First-principles data

With ωB97M-V/SMD//B3LYP-D4 with no outer waters, we obtain for [Co(C2H5O7P2)(H2O)3]⁰(aq) (octahedral, quintet, ligand bound by 1 alcohol O and 2 phosphoryl O, protonated at phosphoryl O ×2; ligand, in any protonation state: 1-hydroxyethane-1,1-diphosphonate) (remark: a ligand is largely a radical, so the oxidation state is only formal) a Co–O(ligand alcohol) Wiberg bond index of 0.20, a min. WBO(Co–O_phosphoryl) of 0.17, a WBI_max(Co–O_P), ligand phosphoryl O of 0.18 and a Wiberg index of the cobalt–water bond of 0.16.